Computed values

Ca2NiTe4O10Cl2 (space group P-1), Sb substituting for Te (4-fold site), 1 in 8 by PBEsol (remark: doubtful: the cell isn't fully relaxed) => substitution energy E_sub -0.37 eV
K2TiNbO6 (potassium titanium niobium oxide) (space group #99), bismuth atom occupying a titanium lattice site, site fraction 1/4 by vdW-DF-cx (remark: doubtful: it includes the strain energy of another functional's geometry) => substitution energy E_sub 7.17 eV
intermetallic YbPdCu4 (space group #216), nickel atom occupying a copper lattice site, site fraction 1/16 by PET-OMat-S (machine-learned potential) => substitution energy E_sub -0.18 eV
Cd5HgS3Se3 (space group P3m1), Mn substituting for Cd (site 1 of 5), 1 in 15 by r2SCAN => substitution energy E_sub -0.46 eV
Mg2Pt3Ga2 (space group R-3m), Al substituting for Ga, 1 in 14 by r2SCAN => substitution energy E_sub -0.72 eV
LaNiGe3 (lanthanum nickel germanide) (space group #107), antimony atom occupying a germanium lattice site (5-fold site), site fraction 1/15 by PBEsol => substitution energy E_sub 0.66 eV
A15 V3Pd, titanium atom occupying a vanadium lattice site, site fraction 1/24 by r2SCAN => substitution energy E_sub -0.40 eV
WTe2 (tungsten telluride), bismuth atom occupying a tellurium lattice site in a sheet, site fraction 1/24 by r2SCAN (remark: doubtful) => substitution energy E_sub 1.66 eV
LaTiAlGe2 (space group I-4m2), W substituting for Ti, 1 in 5 by PBEsol => substitution energy E_sub 1.84 eV
Al2Ti2GeO9 (space group #12), nitrogen atom occupying an oxygen lattice site (site 1 of 7), site fraction 1/18 by LDA (remark: doubtful: it includes the strain energy of another functional's geometry) => substitution energy E_sub 4.56 eV
Cu2AlBS4 (space group #82), tin atom occupying an aluminum lattice site, site fraction 1/4 by LDA (remark: doubtful: it includes the strain energy of another functional's geometry) => substitution energy E_sub 3.08 eV
In3Se4 (indium selenide) (space group #215), phosphorus atom occupying a selenium lattice site, site fraction 1/16 by HSE06 => substitution energy E_sub 0.14 eV